Task: estimate the RPBE on rescaled r²SCAN geometries result for F at a vacancy trap on the V sublattice of cubic vanadium carbide (VC) (space group No. 225) (F at V vacancy, 5 V and 10 C neighbours, host C displaced off lattice sites, vacancy formation included, F from HF releasing H₂, elemental V reference) (remark: not checked against measurements; run without spin, though r2SCAN would give the crystal moments).
Answer: E_sol (no ZPE) 3.59 eV and impurity solution energy after r2SCAN zero-point correction 3.54 eV